Simulation summary

According to r2SCAN+U, SrNiCoF$_6$ in P-31c has a Ni–F nearest-neighbor distance of 2.01 Å, a Co–F nearest-neighbor distance of 2.04 Å and a Sr–F nearest-neighbor distance of 2.43 Å. At the r²SCAN level, Ba$_2$Ag$_3$Zn$_2$ in C2/m shows an unscreened Drude ħω_p of 3.39 eV, a smallest principal value of unscreened ħω_p of 2.99 eV, a position of the lowest plasmon resonance of 7.38 eV, a −Re(ε)/Im(ε) at a wavelength of 633 nm of 0.55, a solar absorptance of an opaque sample of 36 % and a daylight transmission at 10 nm thickness of 34 %. According to r²SCAN, CoSi$_{64}$ in R-3m has a bulk-to-shear modulus ratio of 1.46, a longitudinal wave velocity of 8.85 km/s, a shear wave velocity of 5.29 km/s, a mean sound velocity v$_m$ of 5.85 km/s, a θ$_D$ of 643 K and a κ$_L$,min of 1.5 W/m·K. According to r²SCAN, ZnRhTeO$_6$ in P-31c has a number of 5p electrons per tellurium atom in filled states of 1.2, an occupied Te 5p band center relative to the Fermi level of -6.44 eV, a number of 2p electrons per oxygen atom in filled states of 5.0 and an occupied O 2p band center relative to the Fermi level of -3.76 eV. At the r²SCAN level, Fe$_5$Ir$_3$ in Cmmm shows a saturation magnetic polarisation J$_s$ of 2.04 T and a spin polarization ratio at the Fermi level of -37 %. According to r2SCAN+rVV10, Sc$_5$SbTe$_4$ in I4/m has a K$_0$ of 70 GPa. At the r2SCAN+rVV10 level, ZrNb$_2$Te$_6$ in C2/m shows a K$_0$ of 32 GPa. According to r²SCAN, La4Si3 in I-43d has an interband contribution to ε$_2$ at 3 eV of 14 and an interband contribution to ε$_2$ at 5 eV of 7.5. According to r²SCAN, RbLiZn3O4 in Cm has a hull distance of 6 meV atom⁻¹, a cohesion energy of 3.68 eV per atom and a crystal density of 5.16 g/cm^3. At the r²SCAN level, Ti2NbCu in P4/mmm shows a C$_{abs}$/V of a small sphere in water (400–700 nm) of 15 μm²/μm³ and a C$_{abs}$/V of a small sphere in water (700–1350 nm) of 4.5 μm²/μm³. At the r²SCAN level, La$_2$YSn$_7$ in Cmmm shows a plasma frequency of 3.52 eV, an RMS Fermi velocity of 5.89 ×10⁵ m/s, an electrical resistivity times electron MFP of 26.6 ×10⁻¹⁶ Ω m², a lowest Drude plasma frequency of 1.92 eV, a maximum Drude plasma frequency of 4.29 eV and a resistivity × MFP along the best axis of 18.5 ×10⁻¹⁶ Ω m². According to r2SCAN+rVV10, SrAl$_2$Se$_2$S$_2$ in Cccm has a conduction-band effective mass of 0.64 m_e. At the r²SCAN level, ScHf$_2$Ni$_3$ in P4/mmm shows a D(E$_F$) of 0.66 per eV per atom. According to r²SCAN, Fe5Pt6Ga in Immm has a number of 4p electrons per gallium atom in filled states of 2.5 and an occupied Ga 4p band center relative to the Fermi level of -4.77 eV. At the r²SCAN level, AcFePH in P4/nmm shows an EFG V$_{zz}$ (Ac) of -6.79 ×10²¹ V/m², an EFG asymmetry parameter η at the Ac site of 0.00, an EFG V$_{zz}$ (Fe) of -1.76 ×10²¹ V/m², an EFG asymmetry parameter η at the Fe site of 0.00, an EFG V$_{zz}$ (P) of 0.94 ×10²¹ V/m² and an EFG asymmetry parameter η at the P site of 0.00. At the r2SCAN+rVV10 level, Cs3NaU2S6 in C2/m shows a V/N of 29.5 Å³/atom.